- BaMnP2S8 in No. 147: PBEsol Debye temperature ΘD from the average sound velocity 347.2 K
- Sr4Mg5La in P4/mmm: PBEsol (remark: without LO-TO splitting) maximum zone-center phonon frequency (no LO-TO splitting) 183 cm-1
- V4Fe5Al in No. 123, (110)-oriented surface, 4.0 Å film: r2SCAN (remark: doubtful) average distance from each atom to its closest neighbor 2.415 Å, separation of the film's two opposite outermost atomic planes 3.017 Å, minimum distance between any two atoms 2.377 Å
- Cr2RhN in No. 187, N_Cr^{0} center, 36-atom cell, from the pure elements: BEEF-vdW (remark: doubtful: it includes the strain energy of another functional's geometry) formation energy 3.61 eV
- Ru3Co2 in No. 164, (10-10)-oriented surface, 4.6 Å film: MACE-MPA-0 (machine-learned potential) surface energy γ 2.32 J/m^2
- MgIn2As2, (10-10) film, about 10 Å thick (on the ordered crystal's own axes): WC workfunction 4.78 eV
- sinoite (disilicon dinitride oxide), Rh_Si center, 1 in 12: r2SCAN a 9.021 Å, b-axis lattice constant 5.511 Å, cell length c 4.872 Å, ⟨d⟩ from the doped site to its 4 NNs 1.936 Å, relative change in mean atomic volume 1.953 %
- Sr3TiAl2O9 in P-3m1: MACE-MPA-0 (machine-learned potential) E_f -2.95 eV per atom
- Pt2CuAl in No. 139, V_Pt^{0} center, 32-atom cell: r²SCAN+SOC density of states within about 0.4 eV of the Fermi energy 0.258 states/eV per atom
- AuZn4Ga in No. 123, (110)-oriented surface, 4.8 Å film: HSE06 (remark: doubtful) workfunction 4.43 eV
- Ba2LaTaO6 in No. 148, Bi_Ba center, 1 in 6: DD-r²SCANH theoretical HOMO-LUMO energy gap ΔEHL 2.517 eV, total magnetic moment per cell 1 Bohr magnetons, maximum local spin moment 0.452 Bohr magnetons
- MoCr8 in No. 139: HSE06 theoretical bandgap energy 0.00 eV
- Zr2V3Ir in No. 194, neutral vanadium-on-Ir antisite, 36-atom cell: v2-sregTM density of states within about 0.4 eV of the Fermi energy 1.139 states/eV per atom
- distrontium copper trioxide in No. 71, Bi_Sr center, 1 in 10: r2SCAN a 3.494 Å, b-axis lattice constant 3.892 Å, cell length c 12.79 Å, ⟨d⟩ from the doped site to its 7 NNs 2.510 Å, relative change in mean atomic volume 0.161 %
- CoPtCu4 in No. 164, (10-10)-oriented surface, 6.7 Å film: r2SCAN density of states within about 0.2 eV of the Fermi energy 0.488 states/eV per atom, electron spin polarization in an energy window around EF -28.20 %, maximum local spin moment 2.008 Bohr magnetons
- orthorhombic SiS2 in Ibam, Ru substituting for Si, 1 in 16: rVV10 substitutional energy 2.70 eV